Si₂H₆* → SiH₃SiH₂* + H* over Si-terminated CoSi₂(111) in the presence of 1.8 PF₃ per nm², lateral cell area: 1.12 nm² | harmonic transition-state theory on r²SCAN+rVV10//rev-vdW-DF2 (remark: the same calculation in rev-vdW-DF2 missed its lab check on clean surfaces' barriers; an adsorbed state may be short-lived; the barrier may be far too high, as the top wasn't joined to the reactant; no saddle, as the path falls straight to the products) | 300 °C reverse rate constant per site at unit coverages, log10(k/s⁻¹) 1.0
the reaction Br2* → 2 Br* on Al-terminated γ-TiAl(110) | harmonic transition-state theory on RPBE//rev-vdW-DF2 (remark: no saddle, as the path falls straight to the products; a reactant or product has no intact minimum) | 300 °C reverse rate constant per site at unit coverages, log10(k/s⁻¹) -5.8
Si₂H₆(ads) → SiH₃SiH₂(ads) + H(ads) on Mo₃Si(110) (Si termination, Br precoverage 7.4 nm⁻²), lateral cell area: 1.35 nm² | harmonic transition-state theory on r²SCAN+rVV10//rev-vdW-DF2 (remark: the same calculation in rev-vdW-DF2 missed its lab check on clean surfaces' barriers; the layer rearranges into a higher form than its reference, and a lower one may exist; an adsorbed state may be short-lived) | 300 °C reverse rate constant per site at unit coverages, log10(k/s⁻¹) 6.6
surface step SiH₃CH₃* → CH₃* + SiH₃* on Si-terminated tetragonal MoSi₂(112) with a preadsorbed Cl coverage of 8.1 nm⁻², lateral cell area: 1.24 nm² | harmonic transition-state theory on optB88-vdW//rev-vdW-DF2 (remark: the same calculation in rev-vdW-DF2 missed its lab check on clean surfaces' barriers; the surface itself rearranges; the layer rearranges into a higher form than its reference, and a lower one may exist; the layer has a lower arrangement that the search missed; may include a further rebuilding of the surface) | 300 °C reverse rate constant per site at unit coverages, log10(k/s⁻¹) -2.7
the reaction Al(CH3)3Cl* + Cu* → Al(CH3)2Cl* + Cu(CH3)* on Al/Cu-terminated θ-CuAl2(101) | harmonic transition-state theory on optB88-vdW//rev-vdW-DF2 (remark: the same calculation in rev-vdW-DF2 missed its lab check on barriers; the barrier may be too low, as DFT didn't follow the whole path) | 300 °C reverse rate constant per site at unit coverages, log10(k/s⁻¹) 5.8
Si₂H₆* dissociation to SiH₃SiH₂* and H* on NiSi(010) with mixed Ni/Si termination (indexed with b < a < c) | harmonic transition-state theory on RPBE//rev-vdW-DF2 (remark: further bonds break past the saddle) | 300 °C reverse rate constant per site at unit coverages, log10(k/s⁻¹) 6.2 | log10 of the reactive uptake coefficient per gas-surface collision at T = 300 °C -1.8
dissociation of adsorbed Al(CH₃CH(CH₂)CH₃)2(EtCp) into Al(CH₃CH(CH₂)CH₃)(EtCp) and CH₃CH(CH₂)CH₃, both adsorbed, on Al-terminated NiAl(100) | harmonic transition-state theory on rev-vdW-DF2 (remark: this method missed its lab check on barriers; an adsorbate's ring lies on the surface, and has nearly left its metal; no saddle was found on the path) | 300 °C reverse rate constant per site at unit coverages, log10(k/s⁻¹) 6.7
reaction Ru(cymene)* → Ru(cyclo[C(CH(CH3)2)CHCHC(CH2)CHCH])* + H* on Ru(0001), cymene: p-cymene | harmonic transition-state theory on RPBE//rev-vdW-DF2 (remark: an adsorbate's ring lies on the surface, and has nearly left its metal) | 300 °C reverse rate constant per site at unit coverages, log10(k/s⁻¹) 9.2